r2SCAN+rVV10 predicts that trigonal HfSnS2Te2 (space group P-3m1, No. 164) (+2% (0001) biaxial strain, out-of-plane dimension fixed) has a DOS within ~0.2 eV of EF of 0.156 states/eV per atom.
MACE-MPA-0 (machine-learned potential) predicts that tetragonal Ta4RhSi (space group I422, No. 97) (remark: without LO-TO splitting) has a highest phonon wavenumber at q = 0 (without LO–TO splitting) of 363 cm^-1.